| Compound | System | Functional | Remark | on-site IFC of Ni (softest axis) [eV/Å²] | on-site force constant of Ni along the intermediate principal axis [eV/Å²] | on-site IFC of Ni (stiffest axis) [eV/Å²] |
|---|---|---|---|---|---|---|
| 4H-silicon carbide | substitutional nickel on the carbon site, 4H polytype, Ni displaced from the quasi-cubic C site into a vacancy-interstitial-like configuration, q = +2 | DFT (PBEsol) | from a small supercell, whose images affect the defect strongly | 8.9 | 17.0 | 17.5 |